initially clean monoclinic HfO₂(1̄11) with 3.1 O per nm² each replaced by 2 Cl, surface area of 1.31 nm² per cell
functional: r²SCAN+rVV10
valence band edge of the slab, referenced to the vacuum level: -7.59 eV
lowest empty electronic level of the slab, measured from vacuum: -3.72 eV

fluorinated monoclinic ZrO₂(1̄11) surface at a F coverage of 18.0 nm⁻², rebuilt surface structure, A_cell = 1.33 nm²
functional: HSE06-D3(BJ)//r²SCAN+rVV10
remark: the surface has many rebuilt forms, and lower ones may exist; the surface is metastable, as it has a lower form
valence band edge of the slab, referenced to the vacuum level: -10.63 eV
lowest empty electronic level of the slab, measured from vacuum: -4.86 eV

α-cristobalite SiO₂(101) slab terminated with F at an areal density of 4.9 nm⁻², etch step (*O)SiF3 + HF(g) → *OH + SiF4(g) (HF breaking the last Si-O back bond; once the site has reacted with 2 HF), simulation cell of 1.63 nm²
functional: r²SCAN+rVV10
vacuum-aligned HOMO level of the starting slab: -9.17 eV
slab LUMO energy vs. vacuum before the reaction step: -2.26 eV
outward dipole moment of the cell at the TS relative to the unreacted surface: -0.24 e Å

4H-SiC(0001) with a single hydrogen atom chemisorbed on each first-layer Si atom, etch step (*C)2SiH2 + H(g) → (*C)SiH2• + *CH (H• breaking the Si-C back bond, from the C side; once the site has reacted with 1 H2), simulation cell of 0.98 nm²
functional: r²SCAN+rVV10
remark: on the hexagonally stacked one of this polytype's two terraces
vacuum-aligned HOMO level of the starting slab: -6.07 eV
slab LUMO energy vs. vacuum before the reaction step: -3.28 eV

silicon (110) passivated with hydrogen except at the sites involved, reaction F* + H* → HF(g) (recombinative desorption) at two bonded surface atoms (Si-F and Ge-H), in-plane supercell area of 1.25 nm²
functional: r²SCAN+rVV10
remark: its k-points omit Γ, so the gap may be too wide
vacuum-referenced highest occupied level of the unreacted slab: -5.44 eV
energy of the slab's lowest unoccupied state relative to the vacuum level before reaction: -3.36 eV
E_HOMO − E_vac of the slab after the reaction step with any gaseous product removed: -5.25 eV

initially bare Si(100), with buckled dimers (p(2×2)), after adsorbing 3.4 Br per nm², 1.18 nm² cell
functional: r²SCAN+rVV10
remark: this method missed its lab check on level shifts
valence band edge of the slab, referenced to the vacuum level: -5.65 eV
lowest empty electronic level of the slab, measured from vacuum: -4.94 eV

GaN(10-10), with one NH2 on each top Ga and one H on each top N, reaction N-GaMe2* + NH2 → N-GaMe(CH2)* + NH3 (hydrogen abstraction by a radical; following N-H* + GaMe3 → N-GaMe2* + CH4; the grafted Ga is bonded to one N and one NH2 of the surface), 0.99 nm² cell
functional: r²SCAN+rVV10
vacuum-referenced highest occupied level of the unreacted slab: -5.17 eV
energy of the slab's lowest unoccupied state relative to the vacuum level before reaction: -2.61 eV
outward dipole moment of the cell at the transition state relative to the unreacted surface: 0.11 e Å

β-Si₃N₄(0001) slab capped with 6.0 NH₂/nm² and 6.0 NH/nm², etch step (*N)2(*NH)Ti(NH2) + HF(g) + H2O(g) → (*N)2(*NH)TiF + H2O(g) + NH3(g) (HF replacing NH2, with H2O as the proton's relay; Ti in place of the reacting Si atom), simulation cell of 1.50 nm²
functional: r²SCAN+rVV10
vacuum-aligned HOMO level of the starting slab: -4.27 eV
slab LUMO energy vs. vacuum before the reaction step: -1.27 eV
vacuum-referenced energy of the slab's highest occupied state after reaction and desorption of any volatile product: -4.51 eV
vacuum-aligned lowest unoccupied level of the product slab, free of gaseous products: -1.59 eV

hydroxylated m-ZrO₂(1̄11) with 4.5 bridging OH/nm², inhibitor layer of butylphosphonic acid (bound by BuPO3H2 + OH* → PC4H10O3* + H2O), grafting density 0.8 molecules/nm², 1.33 nm² simulation cell
functional: r²SCAN+rVV10
energy of the highest occupied electronic state of the slab with respect to the vacuum level: -6.39 eV
energy of the slab's lowest empty electronic level with the vacuum level at zero: -1.97 eV

Fe₂O₃(011̄2) (α phase, bare surface), surface area of 1.35 nm² per cell
functional: r²SCAN+rVV10
valence band edge of the slab, referenced to the vacuum level: -5.79 eV
lowest empty electronic level of the slab, measured from vacuum: -4.45 eV

NH₂/NH₃-terminated AlN(0001), with NH₂ on 3/4 and NH₃ on 1/4 of the topmost Al atoms, A = 1.00 nm² per cell
functional: r²SCAN+rVV10
remark: one edge is a state of the slab's back; the polar slab has an unscreened field
energy of the highest occupied electronic state of the slab with respect to the vacuum level: -5.23 eV
energy of the slab's lowest empty electronic level with the vacuum level at zero: -2.35 eV

amorphous Si2N2O with 1.7 NH2, 3.4 OH and 3.4 NH per nm², etch step (*NH)2(*O)Si(OH) + HCl(g) → (*NH)2(*O)SiCl + H2O(g) (HCl replacing OH), at the Si that starts bonded to O at 1.62, O at 1.66, N at 1.70 and N at 1.73 Å, whose 1.62 Å bond breaks, 1.18 nm² cell
functional: r²SCAN+rVV10
remark: its edge-sharing tetrahedra may be unusually reactive; one patch of a glass that a learned potential made; one site of one small amorphous model; the surface is metastable, as it has a lower form
vacuum-referenced energy of the slab's highest occupied state after reaction and desorption of any volatile product: -5.56 eV
vacuum-aligned lowest unoccupied level of the product slab, free of gaseous products: -1.13 eV
change in outward dipole moment per cell after the reaction step and removal of any gaseous product, relative to the surface before the step: 0.01 e Å